Calculated properties

Compound  Symmetry  Case  Method  Remark  ¹⁷⁷Hf A-tensor eigenvalue of smallest magnitude [MHz]  Principal component of A(¹⁷⁷Hf) with the second-largest magnitude [MHz]  Hafnium-177 hyperfine interaction tensor eigenvalue farthest from zero [MHz]
monoclinic hafnia  P2₁/c  Hfᵢ center, charge -1, spin 1/2, about C1 symmetry, nucleus: Hf with 7 O at 2.12 to 2.28 Å and 1 Hf at 2.65 Å, 2.65 Å from the atom with the most spin  HSE  hardly checked against measurements for such a metal; the orbital term is left out, and may be large; the isotropic part lacks core polarization  56.2  61.2  92.2